Calculated properties

1. α-cristobalite SiO2(101) with 4.9 single silanols per nm², reaction O-AlMe(OiPr)* + N2O → O-Al(OMe)(OiPr)* + N2 (oxidant's insertion; following O-H* + AlMe2(OiPr) → O-AlMe(OiPr)* + CH4; the grafted Al is bonded to one O and one OH of the surface), 1.63 nm² cell: rev-vdW-DF2//r²SCAN+rVV10 (remark: not checked against measurements) activation barrier (from the adsorbed state) 1.64 eV, transition-state energy (relative to the separated reactants) 1.39 eV, reverse barrier (from the adsorbed products) 4.45 eV, overall barrier (largest rise from any state to a later one, desorption included) 1.64 eV